First-principles data

PET-OMat-S (machine-learned potential) predicts that Ti8Mn4Be3Os (space group Pm-3m) has an isotropic aggregate VS of 3.190 km s⁻¹ and a Debye temperature (elastic) of 448.4 K.